First-principles data

We ran DFT-LDA on BaTiO3 in the perovskite structure with 1 Ca and 1 Hf substituting for Ba and Ti, respectively, per 8 f.u. (single quasirandom configuration, fully relaxed at zero pressure) (remark: not checked against measurements) and found that its energy measured from the phase-separated perovskites 0.875 BaTiO3 + 0.125 CaHfO3 is 69.8 meV per formula unit.